compound & case & method & remark & mean Born effective charge of Hf along a [e] & mean Born effective charge of Hf along b [e] & mean Born effective charge of Hf along c [e] & mean Born effective charge of O along a [e] & mean Born effective charge of O along b [e] & mean Born effective charge of O along c [e] \\
\hline
perovskite SrHfO3 with 2 Sn for Hf in 8 formula units & one quasi-random cell, stress-free, space group P21/m, pseudocubic axes a ≤ b ≤ c & PBEsol on r2SCAN+rVV10 geometries & not checked against measurements & 5.71 & 5.63 & 5.60 & -2.62 & -2.62 & -2.62 \\